Simulation summary

We ran PBEsol on tantalum substituting for copper at the coincidence interface between Al-terminated θ-CuAl2(001) and O-terminated α-quartz SiO2(0001) (one impurity atom per 1.08 nm², near-coincidence match of 3:5 surface cells, in-plane rotation 15°, misfit accommodated by straining SiO2 3.5% and -0.4%) (remark: the same calculation in r2SCAN missed its lab check; an idealized interface, with no sites tried inside the SiO2; the partner has distorted; may depend strongly on the coverage; the conductor would break within itself first; the fracture surfaces are metastable; the bare oxygen-rich face may have a lower form) and found that its Rice-Wang change in cleavage work per impurity atom (negative when embrittling), impurity left on the CuAl2 side of the cleaved interface is 0.31 eV.
We ran binary-encounter-Bethe (BEB) theory on G0W0 levels//ωB97X-D3(BJ) on gaseous SBr (name: sulfur monobromide) (remark: not checked against measurements) and found that its total cross section for ionization by electron impact at 10 eV is 0.0769 Å², its total cross section for ionization by electron impact at 12 eV is 0.563 Å², its total cross section for ionization by electron impact at 15 eV is 1.81 Å², its total cross section for ionization by electron impact at 20 eV is 3.86 Å², its total cross section for ionization by electron impact at 30 eV is 6.34 Å² and its total cross section for ionization by electron impact at 50 eV is 7.96 Å².